Computed values

When the surface reaction CHNH₂_ads → NH₂_ads + CH_ads over Mo(110) is calculated with harmonic transition-state theory on r²SCAN+rVV10//rev-vdW-DF2 (remark: the same calculation in rev-vdW-DF2 missed its lab check on barriers), the log₁₀ of the forward rate constant kf (s⁻¹) at 200 °C is 7.2, the log₁₀ of the forward rate constant kf (s⁻¹) at 300 °C is 8.3, the log₁₀ of the forward rate constant kf (s⁻¹) at 400 °C is 9.1 and the log10 of the reverse rate coefficient in s⁻¹ per surface site at 300 °C, for unit coverages of the reacting species is -5.4.
When Ru(101̄5): cyclo[C(CHCH)CCCHCH]* → cyclo[C(CHC)CCCHCH]* + H* is calculated with harmonic transition-state theory on r²SCAN+rVV10//rev-vdW-DF2 (remark: the same calculation in rev-vdW-DF2 missed its lab check on barriers), the log₁₀ of the forward rate constant kf (s⁻¹) at 200 °C is 8.5, the log₁₀ of the forward rate constant kf (s⁻¹) at 300 °C is 9.4, the log₁₀ of the forward rate constant kf (s⁻¹) at 400 °C is 10.0 and the log10 of the reverse rate coefficient in s⁻¹ per surface site at 300 °C, for unit coverages of the reacting species is 6.3.
When the reaction CH2CCH* → CHCCH* + H* on Rh(211) is calculated with harmonic transition-state theory on r²SCAN+rVV10//rev-vdW-DF2 (remark: the same calculation in rev-vdW-DF2 missed its lab check on barriers; the slab's lower magnetic state isn't used), the log₁₀ of the forward rate constant kf (s⁻¹) at 200 °C is 7.9, the log₁₀ of the forward rate constant kf (s⁻¹) at 300 °C is 8.9, the log₁₀ of the forward rate constant kf (s⁻¹) at 400 °C is 9.5 and the log10 of the reverse rate coefficient in s⁻¹ per surface site at 300 °C, for unit coverages of the reacting species is 6.3.
When the reaction CHOH* → COH* + H* on Ir(111) is calculated with harmonic transition-state theory on RPBE//rev-vdW-DF2, the log₁₀ of the forward rate constant kf (s⁻¹) at 200 °C is 8.0, the log₁₀ of the forward rate constant kf (s⁻¹) at 300 °C is 8.7, the log₁₀ of the forward rate constant kf (s⁻¹) at 400 °C is 9.3 and the log10 of the reverse rate coefficient in s⁻¹ per surface site at 300 °C, for unit coverages of the reacting species is 3.2.